{"formula": "monoclinic Ba12Lu23AgO48", "sg": "Pm", "xc": "DFT-r2SCAN", "volume [Å³ per atom]": 15.0}
{"formula": "cubic CaYNi4", "sg": "F-43m", "case": "compare: mixture", "xc": "DFT (LDA)", "volume in LDA [Å³ per atom]": 14.09, "formation energy in LDA [eV per atom]": -0.357, "largest moment on an atom in LDA [μB]": 0.00}
{"formula": "tetragonal CsPtGa4Ge2", "sg": "P4/mmm", "xc": "DFT-r2SCAN", "density [g/cm³]": 6.67, "energy above competing phases [meV/atom]": 31, "cohesive energy [eV/atom]": 3.50, "states at Fermi level [per eV per atom]": 0.30}
{"formula": "rhombohedral Y3ScO6", "sg": "R3", "case": "(11-20) facet", "xc": "G₀W₀@r²SCAN, with the vacuum from r²SCAN", "remark": "a learned potential puts a cut that couldn't be used 0.20 J/m² lower", "electron affinity by G0W0 at the most stable face [eV]": 0.84, "ionisation energy by G0W0 at the most stable face [eV]": 7.66}
{"formula": "tetragonal CsBe4P3", "sg": "P4/mmm", "xc": "DFT-r2SCAN", "shear modulus [GPa]": 45, "Young's modulus [GPa]": 106}
{"formula": "Cs3TaO4", "sg": "Pmmn", "xc": "DFT-HSE06", "calculated band gap [eV]": 5.21}
{"formula": "Ag11ScRuO4(PO4)3", "sg": "P1", "xc": "DFT-r2SCAN", "volume [Å³ per atom]": 14.1}
{"formula": "Fe5Ge2B", "sg": "I4/mcm", "xc": "DFT-r2SCAN", "volume [Å³ per atom]": 11.3}
{"formula": "trigonal MgV2O6", "sg": "P-31m", "xc": "DFT-r2SCAN", "formation energy [eV per atom]": -2.57, "expt.": "MgV2O6 (C2/m): formation enthalpy -526.19 kcal/mol (298 K)"}
{"formula": "tetragonal Pb15GdGeS15", "sg": "I4mm", "xc": "DFT-r2SCAN", "density [g/cm³]": 7.45, "energy above competing phases [meV/atom]": 53, "cohesive energy [eV/atom]": 3.63, "states at Fermi level [per eV per atom]": 0.17}
{"formula": "tetragonal BaCuGeO", "sg": "I4/mmm", "xc": "r²SCAN+rVV10", "density [g/cm³]": 6.51, "energy above competing phases [meV/atom]": 122, "cohesive energy [eV/atom]": 4.66, "states at Fermi level [per eV per atom]": 0.18}
{"formula": "tetragonal ThTiO4", "sg": "I41/a", "xc": "G₀W₀@r²SCAN, before the exciton", "calculated band gap by G0W0, before the exciton [eV]": 5.93}
{"formula": "tetragonal W4ReAlSi4", "sg": "P4/nmm", "xc": "DFT-r2SCAN", "density [g/cm³]": 12.56, "energy above competing phases [meV/atom]": 40, "cohesive energy [eV/atom]": 6.43, "states at Fermi level [per eV per atom]": 0.26}
{"formula": "monoclinic AgAu2V3O12", "sg": "C2/c", "xc": "DFT-r2SCAN", "bulk modulus [GPa]": 22}
{"formula": "monoclinic GeIrSe", "sg": "P21/c", "xc": "DFT-r2SCAN", "volume [Å³ per atom]": 18.0}
{"formula": "cubic Ta4Ir2N", "sg": "Fd-3m", "case": "(210) facet", "xc": "DFT-r2SCAN", "surface energy [J/m²]": 2.81}
{"formula": "HfNi3Cu2", "sg": "R3m", "case": "(01-12) surface, no spin", "xc": "DFT-r2SCAN", "surface energy [J/m²]": 2.23}
{"formula": "HfZrOs2Ir2Al2", "sg": "P-4m2", "xc": "DFT-r2SCAN", "shear modulus [GPa]": 130, "Young's modulus [GPa]": 331}
{"formula": "orthorhombic Ba8Sn3Sb4O24", "sg": "Cmmm", "case": "(110) facet", "xc": "DFT-r2SCAN", "surface energy [J/m²]": 1.15}
{"formula": "trigonal Zr8N9", "sg": "P-3m1", "case": "(0001) facet", "xc": "DFT-r2SCAN", "work function [eV]": 5.57}
{"formula": "monoclinic MgGe30TcTe32", "sg": "Cm", "xc": "r²SCAN+rVV10", "remark": "with spin-orbit coupling", "energy above competing phases [meV/atom]": 67}
{"formula": "MnUO4", "sg": "Pbcn", "xc": "DFT-r2SCAN", "density [g/cm³]": 7.90, "energy above competing phases [meV/atom]": -4, "cohesive energy [eV/atom]": 6.27, "expt.": "MnUO4 (Imma): density 7.57 g/cm³ (X-ray density)"}
{"formula": "HfGe", "sg": "Cmcm", "case": "(111) surface", "xc": "DFT-r2SCAN", "remark": "on (111), nearest to Ge and Hf", "barrier to splitting gaseous NH3 in r2SCAN [eV]": 0.08, "barrier to splitting adsorbed NH3 in r2SCAN [eV]": 1.17, "transition-state energy for splitting NH3 in r2SCAN [eV]": 0.08, "energy of NH3's fragments side by side in r2SCAN [eV]": -0.30}
{"formula": "orthorhombic CaScMg7Sn", "sg": "Cmcm", "xc": "DFT-r2SCAN", "bulk modulus [GPa]": 42}